[DFT-LDA] m-O₂Zr, (010) facet, t_film = 7.8 Å: ionization energy = 3.89 eV